Calculated properties

| compound | system | functional | remark | result |
|---|---|---|---|---|
| bare monoclinic ZrO2(-111) | ordered monolayer of the alcohol C8H18O (R-OH → RO* + H*, R = octyl, H* on a surface anion), 2.25 molecules per nm², 1 per cell | r2SCAN+rVV10 on rev-vdW-DF2 geometries | not checked against measurements | reaction energy per molecule (from the uncoated surface and the gas, negative if favourable) -2.21 eV |
| bare (10-10) surface of AlN | ordered monolayer of the carboxylic acid C3H6O2 (R-COOH → RCOO* + H*, R = ethyl, H* on a surface anion), grafting density 2.59 molecules/nm², 2 per simulation cell | BEEF-vdW on rev-vdW-DF2 geometries | not checked against measurements | reaction energy per molecule (from the uncoated surface and the gas, negative if favourable) -4.43 eV |
| bare Pt(111) surface | ordered monolayer of the amine C12H27N (R-NH2 → RNH2*, R = dodecyl), grafting density 4.28 molecules/nm², 2 per simulation cell | r2SCAN+rVV10 on rev-vdW-DF2 geometries | not checked against measurements | reaction energy per molecule (from the uncoated surface and the gas, negative if favourable) -2.08 eV; work function of the uncoated surface 5.84 eV |
| pristine (110) surface of rutile TiO2 | ordered monolayer of the phosphonic acid C7H9O3P (R-PO(OH)2 → RPO3H* + H*, R = benzyl, H* on a surface anion), grafting density 3.49 molecules/nm², 2 per simulation cell | BEEF-vdW on rev-vdW-DF2 geometries | not checked against measurements; sensitive to the slab's thickness; protons moved, so the layer isn't quite the equation's product | reaction energy per molecule (from the uncoated surface and the gas, negative if favourable) -1.93 eV |